Calculations on La2Pt6CuB (space group R-3m) with DFT (r2SCAN) yield an interband ε2 (3 eV) of 12 and an interband ε2 (5 eV) of 8.5. With DFT (r2SCAN), we obtain for MgPt2AuO6 (space group Cmmm) an interband ε2 (0.5 eV) of 5.6, an interband ε2 (0.75 eV) of 1.0, an interband ε2 (1 eV) of 0.60, an interband ε2 (1.25 eV) of 0.60, an interband ε2 (1.5 eV) of 0.68 and an interband ε2 (2 eV) of 0.62. With DFT (r2SCAN), we obtain for La2RhIrAl4 (space group Amm2) an interband ε2 (0.5 eV) of 57, an interband ε2 (0.75 eV) of 41, an interband ε2 (1 eV) of 29, an interband ε2 (1.25 eV) of 25, an interband ε2 (1.5 eV) of 23 and an interband ε2 (2 eV) of 16. Calculations on Au8Ga (space group Immm, orthorhombic) with DFT (r2SCAN) yield an interband ε2 (3 eV) of 8.4 and an interband ε2 (5 eV) of 5.0. Calculations on La2PdGe3 (space group Imm2) with DFT (r2SCAN) yield an interband ε2 (3 eV) of 15 and an interband ε2 (5 eV) of 8.7. With DFT (r2SCAN), we obtain for LaAgAu (space group P-6m2, hexagonal) an interband ε2 (0.5 eV) of 51, an interband ε2 (0.75 eV) of 46, an interband ε2 (1 eV) of 39, an interband ε2 (1.25 eV) of 35, an interband ε2 (1.5 eV) of 22 and an interband ε2 (2 eV) of 7.7. Calculations on AgZn2In (space group Cm, monoclinic) with DFT (r2SCAN) yield an interband ε2 (3 eV) of 9.9 and an interband ε2 (5 eV) of 1.7. With r2SCAN+rVV10, we obtain for Ag2CuAlTe4 (space group I-4, tetragonal) an interband ε2 (0.5 eV) of 35, an interband ε2 (0.75 eV) of 22, an interband ε2 (1 eV) of 9.1, an interband ε2 (1.25 eV) of 4.4, an interband ε2 (1.5 eV) of 2.5 and an interband ε2 (2 eV) of 0.86. Calculations on Ba2CuSb2 (space group C2/m) with r2SCAN+rVV10 yield an interband ε2 (3 eV) of 9.6 and an interband ε2 (5 eV) of 7.1. With DFT (r2SCAN), we obtain for Hf4Al3C6 (space group P63/mmc, hexagonal) an interband ε2 (3 eV) of 9.3 and an interband ε2 (5 eV) of 8.7. Calculations on Sr2ScPt4Ge3 (space group P-4m2, tetragonal) with DFT (r2SCAN) yield an interband ε2 (0.5 eV) of 68, an interband ε2 (0.75 eV) of 46, an interband ε2 (1 eV) of 30, an interband ε2 (1.25 eV) of 23, an interband ε2 (1.5 eV) of 17 and an interband ε2 (2 eV) of 9.4. Calculations on 1H-CaAlSi with DFT (r2SCAN) yield an interband ε2 (3 eV) of 9.6 and an interband ε2 (5 eV) of 6.8. Calculations on MoIr5 (space group Cmmm) with DFT (r2SCAN) yield an interband ε2 (0.5 eV) of 124, an interband ε2 (0.75 eV) of 113, an interband ε2 (1 eV) of 85, an interband ε2 (1.25 eV) of 74, an interband ε2 (1.5 eV) of 58 and an interband ε2 (2 eV) of 44. Calculations on Ba2PdO4 (space group I4/mmm) with DFT (r2SCAN) yield an interband ε2 (0.5 eV) of 1.9, an interband ε2 (0.75 eV) of 3.2, an interband ε2 (1 eV) of 3.5, an interband ε2 (1.25 eV) of 3.7, an interband ε2 (1.5 eV) of 4.9 and an interband ε2 (2 eV) of 3.7. Calculations on BaSn2Bi2 (space group R-3m, rhombohedral) with r2SCAN+rVV10 yield an interband ε2 (3 eV) of 22 and an interband ε2 (5 eV) of 2.3. With DFT (r2SCAN), we obtain for La4Pt2Au (space group I41/amd, tetragonal) an interband ε2 (3 eV) of 4.5 and an interband ε2 (5 eV) of 8.5. Calculations on TiTe (titanium(II) telluride) (space group P-6m2, hexagonal) with DFT (r2SCAN) yield an interband ε2 (0.5 eV) of 30, an interband ε2 (0.75 eV) of 30, an interband ε2 (1 eV) of 32, an interband ε2 (1.25 eV) of 22, an interband ε2 (1.5 eV) of 17 and an interband ε2 (2 eV) of 18. Calculations on Ta2Rh6B (space group Fm-3m, cubic) with DFT (r2SCAN) yield an interband ε2 (3 eV) of 41 and an interband ε2 (5 eV) of 9.2. With DFT (r2SCAN), we obtain for La2RuPt3Ga4 (space group P-4m2, tetragonal) an interband ε2 (3 eV) of 9.1 and an interband ε2 (5 eV) of 7.0. Calculations on Rh5CuZn4 (space group P4/mmm, tetragonal) with DFT (r2SCAN) yield an interband ε2 (0.5 eV) of 82, an interband ε2 (0.75 eV) of 32, an interband ε2 (1 eV) of 18, an interband ε2 (1.25 eV) of 13, an interband ε2 (1.5 eV) of 11 and an interband ε2 (2 eV) of 12. Calculations on HfNbGa6 (space group P4/mmm, tetragonal) with DFT (r2SCAN) yield an interband ε2 (3 eV) of 33 and an interband ε2 (5 eV) of 15. Calculations on Ca2Ni3AlP4 (space group P-4m2, tetragonal) with DFT (r2SCAN) yield an interband ε2 (3 eV) of 12 and an interband ε2 (5 eV) of 11. With r2SCAN+rVV10, we obtain for Y2SnTe (space group P4/mmm, tetragonal) an interband ε2 (0.5 eV) of 24, an interband ε2 (0.75 eV) of 28, an interband ε2 (1 eV) of 18, an interband ε2 (1.25 eV) of 12, an interband ε2 (1.5 eV) of 10 and an interband ε2 (2 eV) of 9.8. With DFT (r2SCAN), we obtain for Cu2AgGa (space group Pmmn) an interband ε2 (0.5 eV) of 52, an interband ε2 (0.75 eV) of 34, an interband ε2 (1 eV) of 26, an interband ε2 (1.25 eV) of 18, an interband ε2 (1.5 eV) of 11 and an interband ε2 (2 eV) of 5.4. Calculations on LaRh4Ir2 (space group I4/mmm, tetragonal) with DFT (r2SCAN) yield an interband ε2 (3 eV) of 18 and an interband ε2 (5 eV) of 9.0. Calculations on Ru2TaAl (space group P4/mmm, tetragonal) with DFT (r2SCAN) yield an interband ε2 (0.5 eV) of 1.8, an interband ε2 (0.75 eV) of 25, an interband ε2 (1 eV) of 20, an interband ε2 (1.25 eV) of 17, an interband ε2 (1.5 eV) of 18 and an interband ε2 (2 eV) of 17. With DFT (r2SCAN), we obtain for Ti3MoGa2C2 (space group P3m1) an interband ε2 (0.5 eV) of 58, an interband ε2 (0.75 eV) of 31, an interband ε2 (1 eV) of 32, an interband ε2 (1.25 eV) of 28, an interband ε2 (1.5 eV) of 25 and an interband ε2 (2 eV) of 19. Calculations on La2Ni3GaSn4 (space group P-4m2, tetragonal) with DFT (r2SCAN) yield an interband ε2 (3 eV) of 14 and an interband ε2 (5 eV) of 8.9. Calculations on Sc3TiC2Se2 (space group P3m1, trigonal) with DFT (r2SCAN) yield an interband ε2 (3 eV) of 9.5 and an interband ε2 (5 eV) of 9.5. With DFT (r2SCAN), we obtain for Y2Pd5Ga5 (space group Pmmm, orthorhombic) an interband ε2 (3 eV) of 10 and an interband ε2 (5 eV) of 7.4. Calculations on La2Rh3AuAs4 (space group P-4m2) with DFT (r2SCAN) yield an interband ε2 (3 eV) of 12 and an interband ε2 (5 eV) of 8.5. With DFT (r2SCAN), we obtain for La2PtCuSn4 (space group Amm2, orthorhombic) an interband ε2 (3 eV) of 15 and an interband ε2 (5 eV) of 9.0.